Calculated properties

gas-phase dissociative electron attachment e⁻ + MoCpMe(CO) → MoMe(CO)⁻ + Cp
functional: r2SCAN-D4//ωB97X-D3(BJ)
remark: not checked against measurements; a ground state's spin is unsure
thermodynamic energy threshold E_thr at 0 K: 2.84 eV

a-Si₂N₂O with NH₂, OH and NH surface densities of 1.7, 3.4 and 3.4 nm⁻², reaction N-H* + Si2H6 → N-SiH3* + SiH4, 1.18 nm² periodic slab, gas held at 10 Pa
functional: transition-state theory on r2SCAN+rVV10
remark: this method missed its lab check on sticking probabilities; its edge-sharing tetrahedra may be unusually reactive; one patch of a glass that a learned potential made; the slab has a lower form; with estimated vibrations
log10 of the net turnover frequency in s⁻¹ at 150 °C, neglecting competing reactions: -15.1
log10 of the net turnover frequency in s⁻¹ at 250 °C, neglecting competing reactions: -12.1
log10 of the net turnover frequency in s⁻¹ at 350 °C, neglecting competing reactions: -10.0
log10 of the net turnover frequency in s⁻¹ at 450 °C, neglecting competing reactions: -8.5

(010) face of orthorhombic NiSi (Pnma, b shortest), initially bare, with bromine adsorbed at an areal density of 7.1 atoms nm⁻², periodic surface cell, 1.13 nm² in area
functional: r2SCAN+rVV10
remark: a rebuilt layer, which a real surface needn't reach; from a provisional projection; the starting surface has a lower form
bond-averaged ICOHP before surface treatment for the surviving backbonds to Ni and Si of a surface Si atom to which the treatment attaches 1 Br: -2.22 eV
ICOHP averaged over the intact back bonds from surface Si carrying 1 added Br to its Ni and Si neighbors, after modification: -2.29 eV

amorphous ternary oxide containing indium and zinc in a mole ratio of 1 to 3, O atom (bonded to 2 In and 2 Zn at 1.94 to 2.21 Å), quenched sample no. 4, free of defects
functional: LAK on r2SCAN geometries
remark: such values missed their lab check; a learned potential made the glass
¹⁷O quadrupolar coupling constant C_Q: -0.87 MHz